DFT results

## N on O's site with added H near the interface of amorphous HfO2 on amorphous InGaZn4O7, 0.5 Å into the amorphous InGaZn4O7 from interface 1
DFT-HSE06 results
remark: one site in one model; the glass itself may hold the carrier; the passivant doesn't stay bonded at the defect; includes a wider rearrangement of the stack; its depth differs with its charge; this method missed its lab check
(+3/+2) charge transition level above the VBM of amorphous InGaZn4O7: 1.62 eV
(+3/0) charge transition level above the VBM of amorphous InGaZn4O7: 1.66 eV